Relaxed structures from a DFT study of the reaction H2Se(g) → SeH* + H* (dissociative adsorption) at facing atoms of two dimer rows (bare Si and bare Si) on clean Si(001)-2×1

They can include metastable forms and reference structures, such as a clean host or a free molecule. Learned potentials proposed many of the starting structures, and made any amorphous part.

A slab (H34SeSi112), relaxed in r2SCAN+rVV10 with the first 64 atoms held:
147
Lattice="15.3748 0 0 0 15.3748 0 0 0 25" pbc="T T F"
H 1.922 0.789 6
H 5.766 0.789 6
H 9.609 0.789 6
H 13.453 0.789 6
H 1.922 3.055 6
H 5.766 3.055 6
H 9.609 3.055 6
H 13.453 3.055 6
H 1.922 4.633 6
H 5.766 4.633 6
H 9.609 4.633 6
H 13.453 4.633 6
H 1.922 6.899 6
H 5.766 6.899 6
H 9.609 6.899 6
H 13.453 6.899 6
H 1.922 8.476 6
H 5.766 8.476 6
H 9.609 8.476 6
H 13.453 8.476 6
H 1.922 10.742 6
H 5.766 10.742 6
H 9.609 10.742 6
H 13.453 10.742 6
H 1.922 12.32 6
H 5.766 12.32 6
H 9.609 12.32 6
H 13.453 12.32 6
H 1.922 14.586 6
H 5.766 14.586 6
H 9.609 14.586 6
H 13.453 14.586 6
Si 1.922 1.922 6.968
Si 5.766 1.922 6.968
Si 9.609 1.922 6.968
Si 13.453 1.922 6.968
Si 1.922 5.766 6.968
Si 5.766 5.766 6.968
Si 9.609 5.766 6.968
Si 13.453 5.766 6.968
Si 1.922 9.609 6.968
Si 5.766 9.609 6.968
Si 9.609 9.609 6.968
Si 13.453 9.609 6.968
Si 1.922 13.453 6.968
Si 5.766 13.453 6.968
Si 9.609 13.453 6.968
Si 13.453 13.453 6.968
Si 0 1.922 8.327
Si 3.844 1.922 8.327
Si 7.687 1.922 8.327
Si 11.531 1.922 8.327
Si 0 5.766 8.327
Si 3.844 5.766 8.327
Si 7.687 5.766 8.327
Si 11.531 5.766 8.327
Si 0 9.609 8.327
Si 3.844 9.609 8.327
Si 7.687 9.609 8.327
Si 11.531 9.609 8.327
Si 0 13.453 8.327
Si 3.844 13.453 8.327
Si 7.687 13.453 8.327
Si 11.531 13.453 8.327
Si 3.858 0 9.678
Si 7.617 0 9.68
Si 11.552 0 9.691
Si 15.317 0 9.68
Si 3.891 3.842 9.679
Si 7.664 3.848 9.693
Si 11.598 3.846 9.689
Si 15.367 3.84 9.682
Si 3.848 7.687 9.683
Si 7.614 7.688 9.679
Si 11.565 7.687 9.682
Si 15.323 7.687 9.679
Si 3.891 11.533 9.679
Si 7.664 11.527 9.693
Si 11.598 11.529 9.689
Si 15.367 11.534 9.681
Si 1.897 0 10.936
Si 9.572 0 10.936
Si 9.583 7.687 10.915
Si 9.642 3.846 10.954
Si 1.946 3.853 10.955
Si 1.89 7.687 10.953
Si 1.946 11.522 10.955
Si 9.642 11.528 10.954
Si 5.732 0 11.137
Si 13.433 0 11.145
Si 5.775 3.841 11.133
Si 13.493 3.836 11.137
Si 5.728 7.688 11.134
Si 13.441 7.687 11.14
Si 5.775 11.534 11.133
Si 13.493 11.538 11.137
Si 1.924 1.917 12.26
Si 9.605 1.919 12.278
Si 1.934 5.768 12.279
Si 9.609 5.794 12.27
Si 1.934 9.607 12.278
Si 9.609 9.581 12.271
Si 1.924 13.457 12.261
Si 9.605 13.455 12.278
Si 5.742 1.921 12.543
Si 5.688 5.761 12.533
Si 13.513 5.757 12.538
Si 5.688 9.615 12.533
Si 13.513 9.617 12.539
Si 5.742 13.454 12.543
Si 13.482 1.919 12.557
Si 13.482 13.455 12.556
Si 7.73 5.789 13.743
Si 7.73 9.585 13.744
Si 0.135 1.817 13.812
Si 7.767 1.798 13.8
Si 3.728 2.037 13.807
Si 11.439 2.012 13.796
Si 11.48 5.642 13.773
Si 3.689 5.73 13.819
Si 0.138 5.894 13.83
Si 0.139 9.479 13.829
Si 3.688 9.647 13.818
Si 11.48 9.736 13.774
Si 3.728 13.339 13.807
Si 11.44 13.365 13.796
Si 0.134 13.556 13.813
Si 7.768 13.575 13.8
Si 2.865 0 14.54
Si 10.525 0.001 14.545
Si 8.677 3.808 14.528
Si 1.018 3.859 14.529
Si 1.018 11.514 14.529
Si 8.678 11.566 14.528
Si 10.755 7.689 14.554
Si 3.066 7.688 14.994
Si 8.406 7.687 14.961
Si 10.901 3.841 15.228
Si 3.234 3.868 15.239
Si 3.234 11.508 15.24
Si 10.902 11.537 15.23
Si 0.644 -0.001 15.27
Si 8.295 -0.001 15.272
Si 0.644 7.687 15.32
H 8.055 7.686 16.408
H 5.32 7.697 16.682
Se 3.921 7.691 17.138

A slab (H36SeSi112), relaxed in r2SCAN+rVV10 with the first 64 atoms held:
149
Lattice="15.3748 0 0 0 15.3748 0 0 0 25" pbc="T T F"
H 1.922 0.789 6
H 5.766 0.789 6
H 9.609 0.789 6
H 13.453 0.789 6
H 1.922 3.055 6
H 5.766 3.055 6
H 9.609 3.055 6
H 13.453 3.055 6
H 1.922 4.633 6
H 5.766 4.633 6
H 9.609 4.633 6
H 13.453 4.633 6
H 1.922 6.899 6
H 5.766 6.899 6
H 9.609 6.899 6
H 13.453 6.899 6
H 1.922 8.476 6
H 5.766 8.476 6
H 9.609 8.476 6
H 13.453 8.476 6
H 1.922 10.742 6
H 5.766 10.742 6
H 9.609 10.742 6
H 13.453 10.742 6
H 1.922 12.32 6
H 5.766 12.32 6
H 9.609 12.32 6
H 13.453 12.32 6
H 1.922 14.586 6
H 5.766 14.586 6
H 9.609 14.586 6
H 13.453 14.586 6
Si 1.922 1.922 6.968
Si 5.766 1.922 6.968
Si 9.609 1.922 6.968
Si 13.453 1.922 6.968
Si 1.922 5.766 6.968
Si 5.766 5.766 6.968
Si 9.609 5.766 6.968
Si 13.453 5.766 6.968
Si 1.922 9.609 6.968
Si 5.766 9.609 6.968
Si 9.609 9.609 6.968
Si 13.453 9.609 6.968
Si 1.922 13.453 6.968
Si 5.766 13.453 6.968
Si 9.609 13.453 6.968
Si 13.453 13.453 6.968
Si 0 1.922 8.327
Si 3.844 1.922 8.327
Si 7.687 1.922 8.327
Si 11.531 1.922 8.327
Si 0 5.766 8.327
Si 3.844 5.766 8.327
Si 7.687 5.766 8.327
Si 11.531 5.766 8.327
Si 0 9.609 8.327
Si 3.844 9.609 8.327
Si 7.687 9.609 8.327
Si 11.531 9.609 8.327
Si 0 13.453 8.327
Si 3.844 13.453 8.327
Si 7.687 13.453 8.327
Si 11.531 13.453 8.327
Si 3.859 0 9.688
Si 7.623 0 9.682
Si 11.547 0 9.689
Si 15.311 0 9.681
Si 3.896 3.843 9.685
Si 7.669 3.842 9.686
Si 11.585 3.843 9.686
Si 15.356 3.842 9.685
Si 3.871 7.687 9.678
Si 7.631 7.687 9.677
Si 11.56 7.687 9.679
Si 15.319 7.687 9.678
Si 3.897 11.532 9.685
Si 7.669 11.533 9.686
Si 11.585 11.532 9.686
Si 15.356 11.533 9.686
Si 1.888 0 10.943
Si 9.575 -0.001 10.944
Si 1.904 7.687 10.926
Si 9.591 7.688 10.925
Si 1.942 3.847 10.954
Si 9.631 3.848 10.956
Si 1.943 11.528 10.954
Si 9.631 11.527 10.956
Si 5.738 0 11.146
Si 13.429 0 11.145
Si 5.788 3.837 11.135
Si 13.476 3.838 11.137
Si 5.749 7.687 11.135
Si 13.438 7.687 11.137
Si 5.788 11.537 11.136
Si 13.476 11.536 11.137
Si 1.922 1.919 12.278
Si 9.611 1.919 12.276
Si 1.954 5.779 12.258
Si 9.643 5.78 12.259
Si 1.955 9.596 12.257
Si 9.643 9.596 12.259
Si 1.922 13.456 12.278
Si 9.611 13.455 12.278
Si 5.75 5.759 12.535
Si 13.44 5.759 12.538
Si 5.749 9.616 12.535
Si 13.44 9.615 12.539
Si 5.769 1.921 12.556
Si 13.461 1.921 12.556
Si 5.769 13.453 12.557
Si 13.462 13.453 12.556
Si 0.111 1.803 13.821
Si 7.796 1.805 13.818
Si 3.741 2.025 13.81
Si 11.432 2.018 13.807
Si 3.726 5.702 13.793
Si 11.414 5.714 13.795
Si 0.111 5.799 13.756
Si 7.794 5.803 13.752
Si 0.111 9.574 13.756
Si 7.795 9.572 13.752
Si 3.725 9.672 13.793
Si 11.414 9.662 13.795
Si 3.741 13.349 13.811
Si 11.433 13.355 13.808
Si 0.112 13.569 13.822
Si 7.796 13.569 13.82
Si 1.045 3.811 14.542
Si 8.726 3.813 14.536
Si 1.046 11.563 14.54
Si 8.726 11.561 14.538
Si 2.853 -0.001 14.552
Si 10.543 -0.001 14.554
Si 0.791 7.686 15
Si 3.195 7.687 14.965
Si 8.479 7.687 14.999
Si 10.882 7.688 14.977
Si 3.256 3.862 15.242
Si 10.938 3.861 15.223
Si 3.256 11.512 15.243
Si 10.939 11.513 15.224
Si 0.628 -0.001 15.287
Si 8.315 0 15.278
H 0.248 7.686 16.389
H 7.907 7.687 16.378
H 11.383 7.689 16.383
H 5.268 7.693 16.833
Se 3.838 7.689 17.173

A slab (H34SeSi112), relaxed in r2SCAN+rVV10 with the first 64 atoms held:
147
Lattice="15.3748 0 0 0 15.3748 0 0 0 25" pbc="T T F"
H 1.922 0.789 6
H 5.766 0.789 6
H 9.609 0.789 6
H 13.453 0.789 6
H 1.922 3.055 6
H 5.766 3.055 6
H 9.609 3.055 6
H 13.453 3.055 6
H 1.922 4.633 6
H 5.766 4.633 6
H 9.609 4.633 6
H 13.453 4.633 6
H 1.922 6.899 6
H 5.766 6.899 6
H 9.609 6.899 6
H 13.453 6.899 6
H 1.922 8.476 6
H 5.766 8.476 6
H 9.609 8.476 6
H 13.453 8.476 6
H 1.922 10.742 6
H 5.766 10.742 6
H 9.609 10.742 6
H 13.453 10.742 6
H 1.922 12.32 6
H 5.766 12.32 6
H 9.609 12.32 6
H 13.453 12.32 6
H 1.922 14.586 6
H 5.766 14.586 6
H 9.609 14.586 6
H 13.453 14.586 6
Si 1.922 1.922 6.968
Si 5.766 1.922 6.968
Si 9.609 1.922 6.968
Si 13.453 1.922 6.968
Si 1.922 5.766 6.968
Si 5.766 5.766 6.968
Si 9.609 5.766 6.968
Si 13.453 5.766 6.968
Si 1.922 9.609 6.968
Si 5.766 9.609 6.968
Si 9.609 9.609 6.968
Si 13.453 9.609 6.968
Si 1.922 13.453 6.968
Si 5.766 13.453 6.968
Si 9.609 13.453 6.968
Si 13.453 13.453 6.968
Si 0 1.922 8.327
Si 3.844 1.922 8.327
Si 7.687 1.922 8.327
Si 11.531 1.922 8.327
Si 0 5.766 8.327
Si 3.844 5.766 8.327
Si 7.687 5.766 8.327
Si 11.531 5.766 8.327
Si 0 9.609 8.327
Si 3.844 9.609 8.327
Si 7.687 9.609 8.327
Si 11.531 9.609 8.327
Si 0 13.453 8.327
Si 3.844 13.453 8.327
Si 7.687 13.453 8.327
Si 11.531 13.453 8.327
Si 3.862 0 9.686
Si 7.623 0 9.681
Si 11.547 0 9.688
Si 15.312 0 9.681
Si 3.897 3.843 9.684
Si 7.669 3.842 9.685
Si 11.582 3.843 9.686
Si 15.357 3.842 9.685
Si 3.869 7.687 9.681
Si 7.635 7.687 9.681
Si 11.558 7.687 9.679
Si 15.321 7.687 9.679
Si 3.897 11.532 9.684
Si 7.67 11.533 9.685
Si 11.582 11.532 9.686
Si 15.357 11.532 9.685
Si 1.89 0 10.939
Si 9.575 0 10.942
Si 1.902 7.688 10.935
Si 9.595 7.687 10.936
Si 1.944 3.846 10.953
Si 9.629 3.846 10.959
Si 1.944 11.529 10.953
Si 9.629 11.53 10.959
Si 5.74 0 11.144
Si 13.429 0 11.143
Si 5.789 3.835 11.131
Si 13.476 3.835 11.134
Si 5.75 7.687 11.136
Si 13.437 7.687 11.134
Si 5.789 11.539 11.132
Si 13.476 11.539 11.134
Si 1.926 1.917 12.272
Si 9.608 1.917 12.276
Si 1.96 5.777 12.267
Si 9.64 5.778 12.27
Si 1.96 9.598 12.267
Si 9.64 9.596 12.269
Si 1.926 13.459 12.272
Si 9.608 13.458 12.278
Si 5.752 5.754 12.53
Si 13.437 5.758 12.531
Si 5.752 9.62 12.53
Si 13.437 9.616 12.532
Si 5.771 1.92 12.554
Si 13.461 1.919 12.554
Si 5.771 13.454 12.554
Si 13.461 13.455 12.554
Si 0.114 1.803 13.814
Si 7.795 1.8 13.819
Si 3.743 2.025 13.806
Si 11.432 2.016 13.803
Si 3.736 5.698 13.795
Si 11.424 5.695 13.797
Si 0.098 5.793 13.759
Si 7.789 5.797 13.755
Si 0.098 9.579 13.76
Si 7.789 9.578 13.755
Si 3.736 9.677 13.795
Si 11.423 9.679 13.796
Si 3.744 13.351 13.806
Si 11.432 13.359 13.804
Si 0.114 13.57 13.814
Si 7.794 13.574 13.82
Si 2.858 0 14.549
Si 10.54 0 14.547
Si 1.046 3.81 14.538
Si 8.722 3.807 14.531
Si 1.046 11.562 14.537
Si 8.721 11.567 14.532
Si 0.819 7.686 14.935
Si 10.859 7.687 14.896
Si 3.217 7.687 14.961
Si 8.477 7.687 14.992
Si 10.934 3.85 15.229
Si 3.258 3.86 15.24
Si 3.258 11.516 15.24
Si 10.933 11.525 15.228
Si 0.633 -0.001 15.277
Si 8.316 0 15.286
H 7.927 7.687 16.378
H 5.275 7.694 16.842
Se 3.842 7.689 17.172
